DFT results

With r²SCAN with HSE06's shift, we obtain for amorphous Si<sub>48</sub>As<sub>22</sub>Se<sub>30</sub> (remark: a learned potential made the glass) a n (λ = 1550 nm) of 2.921.

Calculations on amorphous Sb40As15Se33Te12 with r²SCAN with HSE06's shift (remark: a learned potential made the glass) yield a n (λ = 1550 nm) of 4.351.

Calculations on amorphous Ge<sub>47</sub>Sb<sub>23</sub>S<sub>18</sub>Te<sub>12</sub> with r²SCAN with HSE06's shift (remark: a learned potential made the glass) yield a n (λ = 1550 nm) of 4.709.

Calculations on amorphous Sb<sub>26</sub>Ge<sub>20</sub>S<sub>49</sub>Se<sub>5</sub> with r²SCAN with HSE06's shift (remark: a learned potential made the glass) yield a n (λ = 1550 nm) of 2.887.

Calculations on amorphous As<sub>5</sub>Se<sub>67</sub>Te<sub>28</sub> with r²SCAN with HSE06's shift (remark: a learned potential made the glass) yield a n (λ = 1550 nm) of 3.635.

With r²SCAN with HSE06's shift, we obtain for amorphous Ge<sub>21</sub>Se<sub>50</sub>Te<sub>29</sub> (remark: a learned potential made the glass) a n (λ = 1550 nm) of 2.897.

With r²SCAN with HSE06's shift, we obtain for amorphous Sb<sub>40</sub>Se<sub>38</sub>S<sub>22</sub> (remark: a learned potential made the glass) a n (λ = 1550 nm) of 3.070.

Calculations on amorphous Ge<sub>25</sub>Si<sub>8</sub>S<sub>43</sub>Se<sub>24</sub> with r²SCAN with HSE06's shift (remark: a learned potential made the glass) yield a n (λ = 1550 nm) of 2.139.